Computed values

According to rev-vdW-DF2, a neutral Se-on-S antisite defect in Zn3SSe2 (P3m1) (24-atom cell, from the pure elements) (remark: doubtful: it includes the strain energy of another functional's geometry) has a defect formation energy of 0.3 eV.

According to LDA, a neutral Ge vacancy (next to 3 Te and 1 Ti) in HfTiGe2Te8 (Cm) (36-atom cell, from the pure elements) (remark: doubtful: it includes the strain energy of another functional's geometry) has a defect formation energy of 1.7 eV.

According to GGA-PBEsol, AlNbO4 (Pnc2) has a calculated bandgap of 3.1 eV.

According to GGA-PBEsol, NaLiTaNbO6 (R3) has a volume per atom of 11 Å³/atom.

According to LDA, Cl substituting for S in Li2SrGeS4 (I-42m) (under +0.8% of biaxial strain in the (001) plane, 25% Cl) (remark: doubtful: the moment doesn't fit the electron count, so bands are partly filled on this k-mesh) has a total magnetization of the cell of 0.858 μB and a maximum local spin moment of 0.144 μB.

At the PBE+D3(BJ) level, a sheet of InPN2 (P3m1) (4 layers) shows a density of states within about 0.2 eV of the Fermi energy of 0.207 states/eV per atom.

At the PW91 level, an I substitutional on Br in LiH2OBr (Cmcm) (1 in 8) (remark: doubtful: it includes the strain energy of another functional's geometry) shows a substitution energy of 0.7 eV.

At the GGA-PBE level, a neutral N vacancy (site 3 of 4) in GeSi2N4 (Cc) (28-atom cell) shows a total magnetization of the cell of 0.999 μB and a maximum local spin moment of 0.136 μB.

According to GGA-PBEsol, the (10-10) surface of wurtzite GaN (P63mc) (11.0 Å film) has a VBM depth below vacuum of 5.7 eV. Experimentally, GaN (P63mc) has an ionisation energy of 7.5 eV (p-type; sum of electron affinity and band gap).

According to GGA-PBE, a neutral Nb vacancy in VNbSe4 (P-6m2) (24-atom cell, from the pure elements) (remark: doubtful: it includes the strain energy of another functional's geometry) has a defect formation energy of 4.0 eV.

According to r²SCAN, a neutral K vacancy in cubic potassium zinc fluoride (35-atom cell) has a calculated largest spacing between adjacent energy levels near the Fermi level of 4.799 eV and a calculated HOMO-LUMO energy gap ΔE_HL of 0.000 eV.

At the r²SCAN+D3(BJ)-ATM level, CaSO4 (calcium sulfate) (Pmn21) shows a calculated largest spacing between adjacent energy levels near the Fermi level of 6.701 eV and a calculated HOMO-LUMO energy gap ΔE_HL of 6.701 eV.

According to GGA-PBE, the (010) surface of WMoSi4 (P21/m) (9.0 Å film) has a density of states within about 0.2 eV of the Fermi energy of 0.447 states/eV per atom.

According to PET-OMat-S (machine-learned potential), Sc3CoC4 (Immm) has an E_form of -0.5 eV atom⁻¹.

At the WC level, a (100) film of ZrO2 (about 9 Å thick, with Hf for the outermost Zr) shows a VBM depth below vacuum of 5.1 eV.

According to AM05, the (100) surface of Ba2CaB2O6 (C2/m) (8.4 Å film) has a VBM depth below vacuum of 3.5 eV.

At the LDA level, the (110) surface of TiRu2Cu (P4/mmm) (8.7 Å film) shows a density of states within about 0.2 eV of the Fermi energy of 1.143 states/eV per atom.

At the PBE+D3 level, the (010) surface of CaMgF4 (Cmmm) (7.1 Å film) (remark: doubtful: the cell isn't fully relaxed) shows a VBM depth below vacuum of 8.7 eV.

According to rSCAN, a neutral Ba vacancy in tetragonal barium titanate (30-atom cell) has a maximum local spin moment of 0.233 μB.

At the GGA-PBE level, the (101) surface of Bi2O2Se (bismuth oxyselenide) (I4/mmm) (11.2 Å film) shows a nearest-neighbor distance averaged over all atoms of 2.367 angstrom, a distance between the top and bottom atomic planes of the slab of 9.777 angstrom and a shortest interatomic distance d_min of 2.182 angstrom.

At the GGA-PBEsol level, In5BN4P2 (P3m1) shows a lattice parameter along the a axis of 3.544 angstrom and a c-axis lattice parameter of 18.05 angstrom.

At the GGA-PBEsol level, Cs4HfZrI7Br5 (P1) (remark: doubtful) shows an effective mass of electrons of 1.22 m_0.

At the r²SCAN level, CsRb6Na5O12 (Pmm2) shows an average bond length from Na to its 6 closest atoms of 2.503 angstrom.

According to GGA-PBEsol, a neutral Co vacancy in RuCo3Si4 (R3) (32-atom cell) (remark: doubtful) has a density of states within about 0.4 eV of the Fermi energy of 0.464 states/eV per atom and a spin polarization ratio near the Fermi energy of -14.71 %.

According to GGA-PBEsol, the (111) surface of vacancy-ordered double perovskite rubidium hexabromostannate (19.1 Å film) has a conduction band minimum below the vacuum level of 4.9 eV.

At the LDA level, a neutral N vacancy (next to 6 Sc) in YSc2N3 (P4/mmm) (48-atom cell) shows an avg. 1NN radial relaxation around the defect (+ outward, − inward) of 0.095 angstrom and a displacement d_max of the most displaced host atom of 0.117 angstrom.

According to LDA, a sheet of ZrSnSe4 (P2/m) (1 layer) has an energy of cleavage of 0.2 J m⁻².

At the GGA-PBE level, Fe4Co (I4/m) shows a lattice parameter along the a axis of 6.373 angstrom, a c-axis lattice parameter of 2.848 angstrom, a theoretical density of 8.105 g cm⁻³, a nearest-neighbor distance averaged over all atoms of 2.459 angstrom and a shortest interatomic distance d_min of 2.459 angstrom.

According to SCAN, C substituting for N in Li5NCl2 (R-3m) (1 in 4) has a total magnetization of the cell of 1 μB and a maximum local spin moment of 0.359 μB.

At the r²SCAN level, a sheet of TiSnSe4 (P2/m) (2 layers) shows a density of states within about 0.2 eV of the Fermi energy of 0.225 states/eV per atom.

According to LDA, NiAs-type SnCu has a density of states within about 0.2 eV of the Fermi energy of 0.321 states/eV per atom and a Fermi-surface average of v_F of 11.71 10⁵ m/s.

According to GGA-PBE, a neutral In vacancy in InGaN2 (R3m) (28-atom cell) has an avg. 1NN radial relaxation around the defect (+ outward, − inward) of 0.078 angstrom and a displacement d_max of the most displaced host atom of 0.217 angstrom.